Calculations on TaTiSi₂ in Cmmm with DFT (PBEsol) yield a volume of 14.9 Å³ per atom.